| compound | symmetry | case | theory | remark | specific surface energy [J/m2] |
|---|---|---|---|---|---|
| NbWSi4 | C2/m | (100) surface, 4.0 Å film | rSCAN | doubtful: it includes the strain energy of another functional's geometry | 2.16 |
| WRu3 | P63/mmc | (0001) surface, 8.6 Å film | PBEsol | - | 2.82 |
| BeZn2S3 | P3m1 | (11-20) surface, 5.5 Å film | LDA | doubtful: it includes the strain energy of another functional's geometry | 0.68 |
| (11-20)-oriented Na1 S2 Yb1 surface | R-3m | 5.8 Å thick | PBEsol | - | 1.04 |
| HfNbC2 | P4/mmm | (110) surface, 4.5 Å film | SevenNet-0 (machine-learned potential) | - | 1.49 |
| TiNbC2 | R-3m | (11-20) surface, 4.6 Å film | PET-MAD-S 1.6 (machine-learned potential) | - | 3.85 |
| (100)-oriented C1 Hf2 N1 surface | C2/m | 4.9 Å thick | PBEsol | doubtful: it includes the strain energy of another functional's geometry | 3.78 |
| AgAl | R-3m | (10-11) surface, 7.7 Å film | LDA | doubtful: it includes the strain energy of another functional's geometry | 1.11 |